DFT results

When NaLiAu2Pb2Te4 [P2] is calculated with DFT-HSE06 (remark: doubtful: it includes the strain energy of another functional's geometry), the alloy formation enthalpy from the P2/c parent compounds NaAuPbTe₂ and LiAuPbTe₂ is 3.152 meV/atom.